Computed values

When vanadium (V, which isn't a vacancy) on Ti's site in anatase TiO2 (I41/amd) (charge 0, spin 1/2, about Cs symmetry, nucleus: V with 6 O at 1.77 to 2.08 Å, part of the defect and with the most spin) is calculated with PBEsol on HSE06 geometries (remark: not checked against measurements), the ⁵¹V quadrupolar coupling constant is -3.92 MHz.
When substitutional vanadium on the Si site in 4H-SiC (P63mc) (4H polytype, charge 0, spin 1/2, on the quasi-cubic site of Si, about Cs symmetry, nucleus: V with 4 C at 1.95 to 1.99 Å, part of the defect and with the most spin) is calculated with PBEsol on HSE06 geometries (remark: not checked against measurements; a mean over unlike nuclei or directions; not a gapped ground state in this method), the ⁵¹V quadrupolar coupling constant is -3.39 MHz.